With DFT (PBEsol), we obtain for hexagonal tantalum disilicide (+2% uniaxial strain along [11-20], other dimensions held) a density of electronic states g(E) within roughly 0.2 eV on either side of the Fermi level of 0.362 states/eV per atom, an E(ε) − E(0) of 6.527 meV atom⁻¹ and a uniaxial normal stress (compression negative) of 7.200 GPa.